First-principles data

Calculations on orthorhombic GaGePtSc [Cmc21] with r2SCAN yield a N(E_F) with SOC of 0.41 per eV per atom.
With r2SCAN, we obtain for orthorhombic CoIr2Nb [Cmcm] a N(E_F) with SOC of 0.51 per eV per atom and a cohesive energy E_c including the spin-orbit interaction of 6.42 eV/atom.
With r2SCAN, we obtain for monoclinic Hf4InTi [C2/m] a N(E_F) with SOC of 0.87 per eV per atom.
With r2SCAN, we obtain for hexagonal La5Pb3 [P63/mcm] a N(E_F) with SOC of 0.53 per eV per atom.